Within r²SCAN, tetragonal YNi2P2 (I4/mmm, #139) is found to have a shear modulus of 92 GPa and a Young's modulus of 230 GPa.

Within r2SCANh, Ga2O (P-3m1) is found to have a formation energy of -0.62 eV per atom. As measured, Ga2O (phase not stated) has a formation enthalpy of -340 kJ/mol.